We ran HSE06 on Ac<sub>3</sub>LuO<sub>6</sub> in #8 and found that its calculated E<sub>g</sub> is 4.7 eV.
When ordered Cd<sub>0.8</sub>Zn<sub>0.2</sub>Te in #119 is calculated with HSE06, the calculated E<sub>g</sub> is 1.6 eV. Experiment gives Cd0.8Zn0.2Te (alloy, F-43m) an optical gap of 1.57 eV (300 K, transmission cut-on energy, optical transmission).
When GaBNAs in P-6m2 (-0.5% biaxial strain in the (0001) plane) is calculated with evGW@r2SCAN, the calculated E<sub>g</sub> is 0.4 eV.
We ran HSE06 on Na3TeO3F3 in R3 (at 12 GPa) and found that its calculated E<sub>g</sub> is 5.3 eV.
When YTiN2 in R-3m is calculated with HSE06, the calculated E<sub>g</sub> is 0.0 eV.
When Cu<sub>2</sub>CrS<sub>4</sub> in #111 (biaxial ε<sub>∥</sub> = -1%, (001) plane) is calculated with SCAN0, the calculated E<sub>g</sub> is 2.1 eV.
We ran HSE06 on Rb<sub>2</sub>PdSe<sub>2</sub> in #71 and found that its calculated E<sub>g</sub> is 1.8 eV.
We ran AM05 on Li<sub>2</sub>CdGeS<sub>3</sub>Se in #8 and found that its calculated E<sub>g</sub> is 1.9 eV.